Calculated properties

r²SCAN predicts that TiCuSi (Pnma) has a formation energy from the elements of -0.57 eV/atom.
HSEsol gives Rb2PdI4Br2 (I4/mmm) a formation energy from the elements of -0.93 eV/atom.